Computed values

Calculations on an In atom (bonded to 6 O; 3.83 Å from the defect) at interstitial H (charge -1; as H on metal; nearest metals Ga at 1.6 Å, In at 2.3 Å, In at 2.9 Å, In at 3.5 Å and In at 3.6 Å) in a-In-Ga-O (cation ratio In:Ga = 2:1) with LAK on r2SCAN geometries (remark: such values missed their lab check, which had only other elements; a learned potential made the glass; usually not the lowest form at this charge; includes a lasting rearrangement of the glass) yield a quadrupole coupling C_Q of ¹¹⁵In of 184 MHz.
Calculations on an In atom (bonded to 6 O; 3.89 Å from the defect) at an O vacancy (charge 0; the missing O was bonded to 2 In, 1 Ga and 1 Zn; nearest metals Zn at 1.7 Å, Ga at 1.7 Å, In at 2.4 Å, In at 2.4 Å and Ga at 3.3 Å) in a-In–Ga–Zn–O with cation ratio In:Ga:Zn = 4:1:1 with LAK on r2SCAN geometries (remark: such values missed their lab check, which had only other elements; a learned potential made the glass) yield a quadrupole coupling C_Q of ¹¹⁵In of -174 MHz.